KCuO2 (potassium cuprate(III)) [Cmcm, #63] by r2SCAN+U => calculated band gap 1.44 eV
Cs2SnSi3As6 [C2/c, #15] by DFT-r2SCAN => calculated band gap 0.81 eV
Cs2Ni2O3 [C2/m, #12] by DFT-HSE06 => calculated band gap 2.75 eV
full-Heusler Li2TlBi by DFT-HSE06 (remark: without spin-orbit coupling) => calculated band gap 0.00 eV